Calculated properties

HSE06 hybrid DFT run on NbSr2O3N in Cmcm, no. 63 finished: computed energy band gap = 1.51 eV
r2SCAN+rVV10 run on WOF2 in Ima2 finished: maximum magnetic moment on an individual atom = 0.64 μ_B, saturation magnetisation μ_0M_s = 0.00 T, FM stabilisation energy against the most favourable competing order = -123 meV per magnetic atom